## GaRh2V in No. 225
r²SCAN results
DOS within ~0.2 eV of E_F: 0.998 states/eV per atom
Fermi velocity averaged over the Fermi surface: 1.869 10⁵ m/s
spin polarization near the Fermi level: 85.62 %
maximum local spin moment: 1.561 μB

## W3HfSe7Te in No. 156
HSE06+D3(BJ) results
DOS within ~0.4 eV of E_F: 0.098 states/eV per atom

## La4Se3SCl4 in No. 6
GGA-PBEsol results
average electron effective mass: 0.65 mₑ

## magnesium nitride in No. 194, (0001)-plane biaxial strain: +1%
GGA-PBEsol results
energy difference ΔE with respect to the unstrained lattice: 2.076 meV atom⁻¹
average in-plane stress (σ_xx + σ_yy)/2 (tensile > 0): 2.686 GPa

## Lu2Ba2O5 in No. 123, (001)-plane biaxial strain: +1.5%
MACE-MPA-0 (machine-learned potential) results
energy difference ΔE with respect to the unstrained lattice: 5.671 meV atom⁻¹
average in-plane stress (σ_xx + σ_yy)/2 (tensile > 0): 3.393 GPa

## Li5AgCu4 in Cmmm
r²SCAN+SOC results
remark: doubtful: it includes the strain energy of another functional's geometry
enthalpy of mixing ΔH_mix from the I4/mmm end members Ag3Cu2 and Li3Cu2: -55.78 meV atom⁻¹

## K2PbSnAs2 in P3m1
LAK results
formation energy per atom: -0.45 eV atom⁻¹

## molybdenum dinitride in No. 187, (0001)-plane biaxial strain: -1%
PET-MAD-S 1.6 (machine-learned potential) results
volume: 9.1 A^3/atom

## PdSrO3 in No. 12, in the BaPdO3 lattice
HSE results
calculated E_g^dir: 3.374 eV

## NiCrBaAs2 in No. 119, under an applied pressure of 4 GPa
r²SCAN results
remark: doubtful
dilatation ΔV/V: -5.312 %

## CdIn2F4 in No. 139
vdW-DF2 results
remark: without LO-TO splitting
top zone-centre optical mode: 338 1/cm

## FeCoS2 in P-4m2, on the lattice of MnCoS2
HSE results
calculated band gap E_g: 0.00 eV

## calcium diazenide in No. 139
LDA results
calculated band gap E_g: 0.00 eV

## ordered Al0.5In0.5SiS3 in No. 8, uniaxial [100] strain of +2.4%, laterally clamped
r²SCAN+rVV10 results
calculated E_g^dir: 1.968 eV

## TiNbTa2S8 in No. 25
rVV10 results
frequency of the lowest Γ-point optical mode (negative values denote imaginary frequencies): 20.15 1/cm

## Sn2AlCuO6 in No. 146
rigid-ion Morse (force field) results
elastic constant C44: 52.48 GPa
Poisson's ratio (Voigt–Reuss–Hill average): 0.318
longitudinal acoustic velocity (polycrystalline average): 6.112 km/s
transverse sound velocity v_t of the polycrystalline aggregate: 3.158 km/s
θ_D from the mean sound velocity: 482.9 K